{"formula": "Mo3Ru", "sg": "Pm-3n, No. 223", "xc": "TM", "near-Fermi-level density of states (DOS, window half-width ≈ 0.4 eV) [states/eV per atom]": 1.086}
{"formula": "Ta2WB2(100)", "sg": "P4/mbm, No. 127", "case": "9.1 Å thick film", "xc": "r2SCAN+SOC", "work function Φ [eV]": 4.26}
{"formula": "SrTe2(100)", "sg": "I4/mcm, No. 140", "case": "3.5 Å thick film", "xc": "r2SCAN+SOC", "ionization potential [eV]": 4.56}
{"formula": "Ta4VS8", "sg": "Cm, No. 8", "xc": "r²SCAN", "net magnetic moment μ [μB/atom]": 0.23}
{"formula": "Mg3Cd2Zn3O8", "sg": "Cm, No. 8", "xc": "LDA", "calculated widest DOS gap near the Fermi level E_F [eV]": 0.555, "calculated energy of the lowest unoccupied state relative to the highest occupied state [eV]": 0.555}
{"formula": "In7Te", "sg": "Fm-3m, No. 225", "case": "neutral In_Te defect, Te-rich limit, 32-atom supercell", "xc": "optPBE-vdW", "remark": "doubtful: it includes the strain energy of another functional's geometry", "E_f [eV]": 0.39}
{"formula": "Mn2Fe3Ni3", "sg": "P4mm, No. 99", "case": "neutral Va_Ni defect (next to 4 Fe, 4 Mn and 4 Ni), 32-atom supercell", "xc": "GGA-PBEsol", "remark": "doubtful", "near-Fermi-level density of states (DOS, window half-width ≈ 0.4 eV) [states/eV per atom]": 1.068, "spin polarization ratio near the Fermi energy [%]": 34.78}
{"formula": "ZrMn6AlIn4Sn", "sg": "P-6m2, No. 187", "xc": "BEEF-vdW", "near-Fermi-level density of states (DOS, window half-width ≈ 0.4 eV) [states/eV per atom]": 1.007, "spin polarization ratio near the Fermi energy [%]": -38.26, "maximum local spin moment [Bohr magnetons]": 2.912}
{"formula": "Ti4AuZnC2", "sg": "P-6m2, No. 187", "xc": "HSE", "remark": "doubtful: it includes the strain energy of another functional's geometry", "formation energy [eV per atom]": -0.70}
{"formula": "γ-nickel orthosilicate", "case": "Sc_Ni defect, 1 of 16 replaced", "xc": "r2SCAN+rVV10", "energy of substitution [eV]": -4.40}
{"formula": "In2CuCl2Br2", "sg": "I4/mmm, No. 139", "xc": "OFR2", "near-Fermi-level density of states (DOS, window half-width ≈ 0.4 eV) [states/eV per atom]": 0.481}
{"formula": "MgZr(100)", "sg": "P4/nmm, No. 129", "case": "9.2 Å thick film", "xc": "vdW-DF3-opt1", "work function Φ [eV]": 3.58}